DFT results

Formula  System  Functional  Remark  Result
H-covered 4H-SiC(0001) with bilayer steps  reaction H* + H* → H2(g) (recombinative desorption) at an atom of a step's edge and the lower terrace's nearest (C-H and Si-H), 2.62 nm² cell  r2SCAN+rVV10  not checked against measurements  energy change of reaction, final state = separated products 3.65 eV; ΔE_rxn (adsorbed products, before desorption) 3.60 eV; desorption energy of the gaseous product 0.05 eV
CH3C(CH2)CH3* + O* → CH3C(CH2)CH2* + OH* on Mo(110)  -  optB88-vdW//rev-vdW-DF2  not checked against measurements  surface reaction energy ΔE, each adsorbate in its own cell 0.32 eV
amorphous SiO2 surface bearing 4.1 OH groups per nm²  reaction O-H* + (O)2Hf(C5H5)(NMe2)* → (O)3Hf(C5H5)* + HNMe2 (later ligand exchange; following O-H* + HfCp(NMe2)3 → O-Hf(C5H5)(NMe2)2* + HNMe2 and then O-H* + O-Hf(C5H5)(NMe2)2* → (O)2Hf(C5H5)(NMe2)* + HNMe2; the grafted Hf is bonded to two O of the surface), 1.45 nm² cell  HSE06-D3(BJ)//r2SCAN+rVV10  not checked against measurements; may be largely strain; one patch of a glass that a learned potential made  energy change of reaction, final state = separated products 0.35 eV; ΔE_rxn (adsorbed products, before desorption) -0.93 eV; desorption energy of the gaseous product 1.28 eV
H-covered Ge(001)-2×1, with its top layer of Si  reaction H* + H* → H2(g) (recombinative desorption) with one atom from each of two neighbouring top atoms that aren't dimerised (SiH-H and SiH-H), 2.56 nm² cell  HSE06-D3(BJ)//r2SCAN+rVV10  not checked against measurements  energy change of reaction, final state = separated products 0.28 eV; ΔE_rxn (adsorbed products, before desorption) 0.25 eV; desorption energy of the gaseous product 0.02 eV
a-HfO2 with an OH site density of 6.7 sites/nm²  reaction O-H* + HfI4 → O-HfI3* + HI at a full inhibitor layer of bis(dimethylamino)dimethylsilane (bound by SiMe2(NMe2)2 + H* → SiC4H12N* + C2H7N; 1.7 per nm²), 1.19 nm² cell  rev-vdW-DF2//r2SCAN+rVV10  not checked against measurements; one patch of a glass that a learned potential made; other bonds change too  energy of the adsorbed products relative to the separated reactants -2.30 eV
the reaction CH3CH2C(O)CHCCHC* + O* → CH3CH2C(O)CHCCC* + OH* on Ir(211)  -  r2SCAN+rVV10//rev-vdW-DF2  not checked against measurements  surface reaction energy ΔE, each adsorbate in its own cell 0.51 eV
surface reaction BF(ads) → B(ads) + F(ads) on W(110)  -  r2SCAN+rVV10//rev-vdW-DF2  not checked against measurements  surface reaction energy ΔE, each adsorbate in its own cell 0.28 eV
the reaction Mo((CH3)3CN)(N(CH3)2)* → Mo((CH3)3CN)* + N(CH3)2* on Si-terminated hexagonal MoSi2(10-11)  -  rev-vdW-DF2  this method puts whole depositions too far uphill  surface reaction energy ΔE, each adsorbate in its own cell -0.47 eV